PBEsol gives W2Co5Ir5 [Pmma] (2 + 2 superlattice) an E_form of -0.07 eV/atom.
LDA gives Hf₄Fe₃Ir [P4/mmm] an E_form of -0.52 eV/atom.
LDA predicts that LaScAl₂O₆ [P4/mmm] (superlattice period 2 + 2) (remark: doubtful: it includes the strain energy of another functional's geometry) has an E_form of -3.48 eV/atom.
PET-OMat-S (machine-learned potential) predicts that TaMoMnGe [F4̄3m] has an E_form of -0.04 eV/atom.
WC gives Nb₂Te₂Se [C2/m] (remark: doubtful: it includes the strain energy of another functional's geometry) an E_form of -0.61 eV/atom.
r2SCAN+SOC gives Pd₃S [Cmcm] an E_form of -0.28 eV/atom.
LDA predicts that Ti3S [Cmcm] (remark: doubtful: it includes the strain energy of another functional's geometry) has an E_form of -1.00 eV/atom.
r2SCAN gives Cs₂BiSbS₄ [R3m] (superlattice period 1 + 1) an E_form of -0.83 eV/atom.
PBEsol predicts that InAlSb₂ [P6₃mc] has an E_form of 0.08 eV/atom.
r2SCAN gives MgAu₂Al [P6₃/mmc] an E_form of -0.54 eV/atom.
r2SCAN gives Ba₂AgIrS₄ [C2/m] (superlattice period 1 + 1) an E_form of -1.21 eV/atom.
r2SCAN gives Ti₂Pd₂SiGe [P2₁/m] (superlattice period 2 + 2) an E_form of -0.81 eV/atom.